Task: estimate the vdW-DF-cx result for ZnCdTe$_{2}$ (space group Pm) (remark: doubtful: it includes the strain energy of another functional's geometry).
Answer: energy of mixing from ZnTe and CdTe in the R3m structure 11.05 meV/atom